Q: What does DFT (PBEsol) give for trigonal AcBi<sub>2</sub>Li<sub>2</sub>Na (#164) (remark: doubtful: the gap is so narrow that the bands may be inverted)?
A: The hole mass (harmonic mean over directions) is 0.163 m_e.

Q: What does DFT (PBEsol) give for chalcopyrite CdSiAs2 (I-42d) (-0.75% biaxial strain in the (100) plane)?
A: The hole mass (harmonic mean over directions) is 0.108 m_e, the energy relative to the unstrained cell is 0.868 meV/atom and the mean in-plane stress, positive in tension is -0.714 GPa.

Task: estimate the DFT (PBEsol) result for rhombohedral CdPbSSe (#160).
Answer: hole mass (harmonic mean over directions) 0.435 m_e, shear modulus (Hill average) 25.89 GPa, Young's modulus (Hill average) 68.79 GPa, elastic constant C11 99.68 GPa and elastic constant C12 50.03 GPa

Q: What does r2SCAN meta-GGA give for tetragonal Al<sub>2</sub>Ba<sub>2</sub>InS<sub>8</sub>V (#111) (remark: doubtful)?
A: The hole mass (harmonic mean over directions) is 1.442 m_e.

Task: estimate the DFT (PBEsol) result for YTaO4 (Cmc21) (-3% uniaxial strain along [001]).
Answer: hole mass (harmonic mean over directions) 1.929 m_e, energy relative to the unstrained cell 7.868 meV/atom and uniaxial stress, positive in tension -6.154 GPa

Q: What does DFT (PBEsol) give for monoclinic AuCuK<sub>2</sub>Se<sub>2</sub> (#12) (-0.75% isotropic strain within the (010) plane)?
A: The hole mass (harmonic mean over directions) is 0.344 m_e, the energy relative to the unstrained cell is 0.708 meV/atom and the mean in-plane stress, positive in tension is -0.446 GPa.

Task: estimate the DFT (PBEsol) result for monoclinic Ge<sub>3</sub>Si<sub>7</sub> (#8).
Answer: hole mass (harmonic mean over directions) 0.178 m_e

Task: estimate the r²SCAN+D3(BJ) result for monoclinic As<sub>2</sub>SSe<sub>2</sub> (#12) (at 2 GPa) (remark: doubtful: two programs disagree under rev-vdW-DF2).
Answer: hole mass (harmonic mean over directions) 0.408 m_e

Task: estimate the r²SCAN+D3(BJ) result for triclinic H<sub>3</sub>Se<sub>2</sub> (#1) (at 3 GPa).
Answer: hole mass (harmonic mean over directions) 0.843 m_e

Q: What does r²SCAN+D3(BJ) give for trigonal Ca<sub>2</sub>Cl<sub>2</sub>Te (#164) (remark: doubtful)?
A: The hole mass (harmonic mean over directions) is 0.645 m_e.

Task: estimate the r2SCAN meta-GGA result for Y3TaO7 (Cmcm) (-3% biaxial strain in the (010) plane, other dimensions held).
Answer: hole mass (harmonic mean over directions) 1.819 m_e, energy relative to the unstrained cell 33.77 meV/atom and mean in-plane stress, positive in tension -14.13 GPa

Q: What does PBEsol+D3(BJ) give for Na9PTe3 (Pm-3m) (remark: doubtful)?
A: The hole mass (harmonic mean over directions) is 1.034 m_e.

Q: What does HSE12 give for Dy2Si2O7 (C2/m)?
A: The hole mass (harmonic mean over directions) is 1.527 m_e and the largest spin moment on one atom is 4.939 μB.

Task: estimate the DFT (PBEsol) result for HfTi3Si2C6 (P3m1) (+1.6% uniaxial strain along [11-20]) (remark: doubtful).
Answer: hole mass (harmonic mean over directions) 2.305 m_e

Q: What does r²SCAN+D3(BJ) give for triclinic C<sub>23</sub>H<sub>6</sub>F<sub>10</sub>O<sub>2</sub>S<sub>2</sub> (#2) (at 2 GPa) (remark: doubtful)?
A: The hole mass (harmonic mean over directions) is 2.132 m_e.

Task: estimate the TASK result for ScAl3BN5 (R3m).
Answer: hole mass (harmonic mean over directions) 0.680 m_e